Compound & Case & Functional & Remark & Result \\
\hline
the aqueous cleavage of the Si-N bond of SiF3-NHCH3 (a cluster model of SiCN) by acid hydrolysis with H3O⁺ & 3 further explicit waters, etchant at 1 mol/L, associative path & PBE0-D3(BJ)/SMD//B3LYP-D4 & this method missed its lab check; probably too high, as the hydronium must stay beside the bond & Gibbs free energy of the reactant complex relative to the separated reactants at 25 °C 36.6 kJ mol⁻¹; relative Gibbs energy of TS1 (Si-O formation, 25 °C, separated reactants taken as zero) 45.1 kJ mol⁻¹; free energy of intermediate 1 (adduct) at 25 °C with respect to the separated reactants -18.4 kJ mol⁻¹; ΔG of TS2 vs. separated reactants (H transfer, 25 °C) -20.0 kJ mol⁻¹; Gibbs energy ΔG of the 2nd intermediate (addition complex) relative to the infinitely separated reactants at 25 °C -34.6 kJ mol⁻¹; free energy of the third transition state (Si-N bond breaking with hydrogen transfer) with respect to the isolated reactants at 25 °C 19.9 kJ mol⁻¹ \\
amorphous In-Ga oxide (In:Ga = 1:2) & In atom (neighbours O at 2.13, 2.13, 2.13, 2.17, 2.34 and 2.51 Å; nearest metal Ga at 3.17 Å; 4.41 Å from the defect) at an O vacancy holding one H (charge 0; as H on metal; the missing O was bonded to 3 Ga; nearest metals Ga at 1.6 Å, Ga at 1.9 Å, Ga at 2.3 Å, In at 3.3 Å and In at 3.7 Å) & r2SCAN & a learned potential made the glass; it may ionize in a larger cell; this form is never the stable one in HSE06 & integrated s spin density within the atom's PAW sphere 0.008 electrons; l = 1 projected spin population in the atom's PAW augmentation sphere 0.002 electrons; spin-up minus spin-down d occupation in the atom's PAW sphere 0.000 electrons \\
hydroxylated m-ZrO2(-111) slab with 4.5 bridge-bonded OH per nm² of surface & surface Zr atom (bonded to 6 O, and to O of the adsorbate; 1.2 Å below the adsorbate-free surface's top heavy atom) beside the adsorbed product of the step (O)2Zr(NEtMe)2* + H2O → (O)2Zr(NEtMe)(OH)* + HNEtMe (earlier: Zr(NEtMe)4 binds at O-H and loses NEtMe as HNEtMe, then the grafted group loses NEtMe as HNEtMe to another O-H), areal coverage of 0.75 per square nanometer & r2SCAN on r2SCAN+rVV10 geometries & the product may have lower forms & ground-state q_Bader(Zr) 2.69 e; Bader charge of Zr with the core hole (hole charge included) 2.73 e \\
formation of CH3COOH and Si(OH)3(OSiH2SiH3) from CH3C(O)OOH and Si(OH)3(SiH2SiH3) in aqueous solution & 1 M undissociated species in pure water, implicit solvent only & PBE0-D3(BJ)/SMD//B3LYP-D4 & checked against only a few measurements & Δ_rG(25 °C) -509.2 kJ mol⁻¹ \\